DFT results

crystal; system; method; average distance between the defect N atom and 2 neighboring Mo atoms [Å]
2H-molybdenum disulphide; N(S)–Ta(Mo) pair, 2H polytype, at the measured lattice, charge -1, Cs symmetry; RPBE; 2.019